Computed values

When Ag<sub>2</sub>Sc<sub>4</sub>BiAsSe<sub>4</sub> (C222) is calculated with DFT-r2SCAN, the Bi–neighbour distance averaged over the 4 closest atoms is 2.874 angstrom.
When B<sub>5</sub>P<sub>2</sub>AsBiSb (P1) is calculated with DFT-r2SCAN, the Bi–neighbour distance averaged over the 4 closest atoms is 2.329 angstrom.